First-principles data

According to r2SCAN, Pd₂MnGa in No. 139 has a Pd 4d PDOS per atom integrated over occupied states of 9.3, a barycentre of the filled part of the Pd 4d band referenced to the Fermi energy of -3.66 eV, a Mn 3d PDOS per atom integrated over occupied states of 5.4, a barycentre of the filled part of the Mn 3d band referenced to the Fermi energy of -3.42 eV, a Ga 4s PDOS per atom integrated over occupied states of 1.2 and a barycentre of the filled part of the Ga 4s band referenced to the Fermi energy of -7.26 eV.
According to r²SCAN+rVV10, Ag₂SnSe₂ in No. 15 has an Ag 4d PDOS per atom integrated over occupied states of 9.8, a barycentre of the filled part of the Ag 4d band referenced to the Fermi energy of -4.76 eV, a Sn 5s PDOS per atom integrated over occupied states of 1.9, a barycentre of the filled part of the Sn 5s band referenced to the Fermi energy of -6.44 eV, a Sn 5p PDOS per atom integrated over occupied states of 1.8 and a Se 4p PDOS per atom integrated over occupied states of 4.7.
At the r2SCAN level, Sc₂RhIr in No. 225 shows a Sc 3d PDOS per atom integrated over occupied states of 1.8, a barycentre of the filled part of the Sc 3d band referenced to the Fermi energy of -2.84 eV, a Rh 4d PDOS per atom integrated over occupied states of 8.4, a barycentre of the filled part of the Rh 4d band referenced to the Fermi energy of -2.88 eV, an Ir 5d PDOS per atom integrated over occupied states of 8.1 and a barycentre of the filled part of the Ir 5d band referenced to the Fermi energy of -3.08 eV.
At the r2SCAN level, Pd2AgSb2 in C2/m shows a Sb 5p PDOS per atom integrated over occupied states of 3.3 and a barycentre of the filled part of the Sb 5p band referenced to the Fermi energy of -3.78 eV.
According to r2SCAN, Rb₂Al₂O(AsO₄)₂ in No. 2 has a Rb 4p PDOS per atom integrated over occupied states of 6.0, a DOS-weighted average of E − E_VBM over occupied Rb 4p states of -8.23 eV, an Al 3p PDOS per atom integrated over occupied states of 0.7, a DOS-weighted average of E − E_VBM over occupied Al 3p states of -3.36 eV, an As 4s PDOS per atom integrated over occupied states of 0.5 and a DOS-weighted average of E − E_VBM over occupied As 4s states of -8.34 eV.
At the r2SCAN level, Ni2PdCu3 in R-3m shows a Ni 3d PDOS per atom integrated over occupied states of 8.8, a barycentre of the filled part of the Ni 3d band referenced to the Fermi energy of -1.80 eV, a Pd 4d PDOS per atom integrated over occupied states of 9.5, a barycentre of the filled part of the Pd 4d band referenced to the Fermi energy of -3.32 eV, a Cu 3d PDOS per atom integrated over occupied states of 9.8 and a barycentre of the filled part of the Cu 3d band referenced to the Fermi energy of -2.69 eV.
According to r²SCAN+rVV10, C₆H₁₆O₄SSn in No. 2 has a C 2p PDOS per atom integrated over occupied states of 3.3, a DOS-weighted average of E − E_VBM over occupied C 2p states of -3.72 eV, an O 2p PDOS per atom integrated over occupied states of 4.9, a DOS-weighted average of E − E_VBM over occupied O 2p states of -2.83 eV, a S 3p PDOS per atom integrated over occupied states of 1.5 and a DOS-weighted average of E − E_VBM over occupied S 3p states of -6.19 eV.
At the r²SCAN+rVV10 level, MgInSn₂Se₅ in No. 36 shows an In 5s PDOS per atom integrated over occupied states of 1.0, a barycentre of the filled part of the In 5s band referenced to the Fermi energy of -6.39 eV, an In 5p PDOS per atom integrated over occupied states of 1.7, a Sn 5s PDOS per atom integrated over occupied states of 1.7, a barycentre of the filled part of the Sn 5s band referenced to the Fermi energy of -5.91 eV and a Sn 5p PDOS per atom integrated over occupied states of 1.8.
At the r2SCAN level, MgIn₅Sn in No. 123 shows an In 5s PDOS per atom integrated over occupied states of 1.3, a barycentre of the filled part of the In 5s band referenced to the Fermi energy of -4.97 eV, an In 5p PDOS per atom integrated over occupied states of 2.0, a barycentre of the filled part of the In 5p band referenced to the Fermi energy of -3.43 eV, a Sn 5s PDOS per atom integrated over occupied states of 1.5 and a barycentre of the filled part of the Sn 5s band referenced to the Fermi energy of -6.63 eV.
At the r2SCAN level, BiScNbO₆ in No. 102 shows a Bi 6s PDOS per atom integrated over occupied states of 1.4, a barycentre of the filled part of the Bi 6s band referenced to the Fermi energy of -8.58 eV, a Bi 6p PDOS per atom integrated over occupied states of 1.1, a barycentre of the filled part of the Bi 6p band referenced to the Fermi energy of -4.97 eV, a Sc 3d PDOS per atom integrated over occupied states of 1.1 and a barycentre of the filled part of the Sc 3d band referenced to the Fermi energy of -3.72 eV.
At the r²SCAN+rVV10 level, Cs₄TlBr₆ in No. 148 shows a Cs 5p PDOS per atom integrated over occupied states of 6.0, a DOS-weighted average of E − E_VBM over occupied Cs 5p states of -7.45 eV, a Tl 6s PDOS per atom integrated over occupied states of 1.5, a DOS-weighted average of E − E_VBM over occupied Tl 6s states of -4.72 eV, a Tl 6p PDOS per atom integrated over occupied states of 1.2 and a Br 4p PDOS per atom integrated over occupied states of 5.6.
According to r²SCAN+U+rVV10, (NH4)2Co(H2P2O7)2·2H2O in P-1 has a P 3p PDOS per atom integrated over occupied states of 1.1, a DOS-weighted average of E − E_VBM over occupied P 3p states of -6.39 eV, an O 2p PDOS per atom integrated over occupied states of 5.0 and a DOS-weighted average of E − E_VBM over occupied O 2p states of -4.06 eV.